At the vdW-DF2 level, 3-hexyne adsorbed on bare RuO2(110) (undissociated, 0.85 molecules/nm²) shows a shortest bond from adsorbate C to surface O of 1.35 Å.
According to r2SCAN+rVV10, CF3 adsorbed on bare anatase TiO2(101) (coverage 0.86 per nm², intact) (remark: a self-trapped state could be lower; the gap nearly closes, so it's sensitive to the cell and method) has a shortest bond from adsorbate C to surface O of 1.32 Å and a largest change in C-F bond length on adsorption of 0.027 Å.
At the vdW-DF2 level, phenol adsorbed on Ir(111), with a quarter layer of O in fcc hollows (2×2) (undissociated, 0.98 molecules/nm²) (remark: a bond of the surface opens) shows a shortest bond from adsorbate C to surface O of 1.40 Å.
According to r2SCAN+rVV10, CF on the hydroxylated (0001) face of alpha-phase Al$_2$O$_3$ bearing 15.3 bridging OH nm⁻² (undissociated, 0.73 molecules/nm²) has a shortest bond from adsorbate C to surface O of 1.55 Å and a largest change in C-F bond length on adsorption of 0.111 Å.